formula, case, theory, remark, migration barrier of the Zr_Rh–V_Rh complex in the [-101] direction [eV], migration barrier of the Zr_Rh–V_Rh complex in the [1-21] direction [eV]
zirconium diffusion along the coincidence-site-lattice interface between rhodium (111) and titanium-terminated TiN(111), "16:13 surface unit cells, twist angle 13.9°, in-plane strain in TiN of -0.4% and -0.4%", r²SCAN, "this method missed its lab check; an idealized interface; metastable, as the host can rebuild around the defect", 1.86, 1.86